Calculated properties

La4As [No. 221] / HSE / lowest q = 0 optical phonon frequency ν_opt (minus sign if imaginary) 52.09 cm^-1
CaCd2GeSi [No. 107] / GGA-PBEsol / lowest q = 0 optical phonon frequency ν_opt (minus sign if imaginary) 58.34 cm^-1
Fr2AuCl5 [No. 123] / r²SCAN (remark: doubtful: it relaxed to a cell whose proportions differ from the given one's by over 8%) / lowest q = 0 optical phonon frequency ν_opt (minus sign if imaginary) 23.99 cm^-1
La3As2Sb [P-3m1] / HSE / lowest q = 0 optical phonon frequency ν_opt (minus sign if imaginary) 75.96 cm^-1
C2F4S2 [No. 14] / rVV10 / lowest q = 0 optical phonon frequency ν_opt (minus sign if imaginary) 46.85 cm^-1
TiCu4Al [No. 216] / GGA-PBEsol / lowest q = 0 optical phonon frequency ν_opt (minus sign if imaginary) 66.10 cm^-1 / dimensionless electron–phonon coupling λel-ph 0.423 / electronic mean free path ℓ at 300 K 3.209 nm
ordered In0.5Ga0.5As0.25Sb0.25P0.5 [No. 6], at p = 2 GPa / r²SCAN / lowest q = 0 optical phonon frequency ν_opt (minus sign if imaginary) 45.24 cm^-1
AgLaO2 [No. 166] / WC / lowest q = 0 optical phonon frequency ν_opt (minus sign if imaginary) 86.15 cm^-1
barium digermanate (BaGe2O5) [No. 15] / r²SCAN / lowest q = 0 optical phonon frequency ν_opt (minus sign if imaginary) -28.76 cm^-1 / direction-averaged optical dielectric constant 3.767 / direction-averaged n(0) 1.941
aluminum (Al) [No. 191] / r²SCAN / lowest q = 0 optical phonon frequency ν_opt (minus sign if imaginary) -90.78 cm^-1
Ca3AgAl3Sn2 [No. 189] / PET-OMAD-S (machine-learned potential) / lowest q = 0 optical phonon frequency ν_opt (minus sign if imaginary) 79.30 cm^-1
L10 NiFe, sheared by +2.4% between the [001] and [100] axes / HISS (remark: doubtful: it relaxed to a cell whose proportions differ from the given one's by over 8%) / lowest q = 0 optical phonon frequency ν_opt (minus sign if imaginary) 240.5 cm^-1
NaLiZrSe3 [C2/m] / PET-MAD-S 1.6 (machine-learned potential) / lowest q = 0 optical phonon frequency ν_opt (minus sign if imaginary) 55.99 cm^-1
ordered In0.5Ga0.5S0.5Se0.5 [No. 186], sheared by +1.5% between the [1-100] and [0001] axes / MACE-MPA-0+D3(BJ) (machine-learned potential) / lowest q = 0 optical phonon frequency ν_opt (minus sign if imaginary) 20.55 cm^-1
FrRb2TaO4 [I-42m], +1% biaxial strain in the (001) plane / r²SCAN / lowest q = 0 optical phonon frequency ν_opt (minus sign if imaginary) 10.41 cm^-1 / direction-averaged optical dielectric constant 2.703 / direction-averaged n(0) 1.644 / birefringence (ne − no) 0.002
In5N4 [No. 166] / rVV10 / lowest q = 0 optical phonon frequency ν_opt (minus sign if imaginary) 41.83 cm^-1